DFT results

When a two-dimensional crystal of VSnS2Se2 [P2/m, #10] (2 layers) is calculated with rev-vdW-DF2, the work function is 5.8 eV.
When the (10-10) facet of delafossite silver indium oxide (5.7 Å film) is calculated with r2SCAN, the work function is 5.6 eV.
We ran PBEsol on the (100) facet of Ta5Mo4 [I4/mmm, #139] (19.3 Å film) and found that its work function is 4.1 eV.
We ran MGGAC on a (100) surface slab of BaRuIrAs2 (about 8 Å thick, with Rh for the outermost Ru) and found that its work function is 4.1 eV.
We ran PBEsol on the (100) facet of AuSn [Pnma, #62] (8.7 Å film) and found that its work function is 4.4 eV.
We ran r²SCAN+SOC on the (11-20) surface of SrCa2Zn2Si2 [R-3m] (10.4 Å film) and found that its work function is 3.3 eV.
When the (001) surface of NbVSi [Pnma] (3.9 Å film) is calculated with HSE06, the work function is 4.3 eV.
We ran PBEsol on the (10-10) surface of ScAuIn [P-62m] (11.0 Å film) and found that its work function is 4.5 eV.